When CH$_3$NCH$_2$CH$_2$N(ads) → CH$_2$NCH$_2$CH$_2$N(ads) + H(ads) on NiAl(110) with mixed Al/Ni termination is calculated with harmonic transition-state theory on optB88-vdW//rev-vdW-DF2 (remark: the same calculation in rev-vdW-DF2 missed its lab check on barriers), the log10 of the forward rate constant in s⁻¹ (200 °C) is 2.5, the log10 of the forward rate constant in s⁻¹ (300 °C) is 4.4, the log10 of the forward rate constant in s⁻¹ (400 °C) is 5.8 and the log10 of the backward rate constant in s⁻¹ (300 °C, per site at unit coverages) is 6.4. We ran harmonic transition-state theory on RPBE//rev-vdW-DF2 on the reaction Co(Cp)* → Co(cyclo[CCHCHCHCH])* + H* on Al/Co-terminated CoAl(110) (remark: may include the slab's own magnetism) and found that its log10 of the forward rate constant in s⁻¹ (200 °C) is -0.8, its log10 of the forward rate constant in s⁻¹ (300 °C) is 1.4, its log10 of the forward rate constant in s⁻¹ (400 °C) is 3.0 and its log10 of the backward rate constant in s⁻¹ (300 °C, per site at unit coverages) is 6.6.